## melt-quenched amorphous InGaZnO<sub>4</sub> (quench rate 270 K/ps), O atom (neighbours Ga at 1.81 Å (which has 3 O), Zn at 2.00 Å (4 O), In at 2.07 Å (6 O); 2.91 Å from the defect) at interstitial H (charge -1; as H on metal; nearest metals Ga at 1.6 Å, Zn at 3.0 Å, In at 3.0 Å, Zn at 3.1 Å and Ga at 3.2 Å)
r2SCAN results
remark: such values missed their lab check; a learned potential made the glass; usually not the lowest form at this charge; includes a lasting rearrangement of the glass
electric quadrupole coupling constant C_Q of the O-17 nucleus: 5.30 MHz
electric-field-gradient (EFG) asymmetry η: 0.44